In$_4$AlAsN$_2$Sb$_2$ in Cm, No. 8 was studied in DFT (LDA) (remark: doubtful: it includes the strain energy of another functional's geometry), where its energy of mixing ΔE$_{mix}$ (reference states: In$_4$AlAs$_3$Sb$_2$ and In$_4$AlN$_3$Sb$_2$, both in space group Cm) equals 61.63 meV per atom.